Cd2HgS2Te [I-4m2]; RPA@r2SCAN; ΔHf: -0.51 eV atom⁻¹
HfZr4Au [No. 123]; r2SCAN meta-GGA; ΔHf: -0.19 eV atom⁻¹
Ir3PtCu4 [No. 123]; rVV10 (remark: doubtful: it includes the strain energy of another functional's geometry); ΔHf: 0.20 eV atom⁻¹
Zr2Sn2PtS10 [P-3m1]; HSE06+D3(BJ); ΔHf: -1.10 eV atom⁻¹
CsSbO2 [No. 15]; AM05; ΔHf: -1.51 eV atom⁻¹
PbZn3Se3Te [No. 160]; HSE06 hybrid DFT; ΔHf: -0.64 eV atom⁻¹
Ir3Si [No. 140]; HSE06 hybrid DFT; ΔHf: -0.51 eV atom⁻¹; vs experimental value: formation enthalpy = -36.7 kcal/mol (298 K)
AlPOTeSe2 [No. 1]; HSE06 hybrid DFT; ΔHf: -0.84 eV atom⁻¹
Ag2Bi2SeSF4 [No. 38]; HSE06 hybrid DFT; ΔHf: -1.36 eV atom⁻¹
Ru2Rh4InGa5 [No. 139]; PET-OMat-S (machine-learned potential); ΔHf: -0.49 eV atom⁻¹
ZrPt2S2Se4 [No. 156]; r2SCAN+D3(BJ); ΔHf: -0.87 eV atom⁻¹
BaMgGe [No. 129]; AM05; ΔHf: -0.54 eV atom⁻¹